Q: What does HSE06 give for AcCu₈In₇O₁₆ [P2/m]?
A: The density is 6.48 g/cm³ and the energy above competing phases is 29 meV/atom.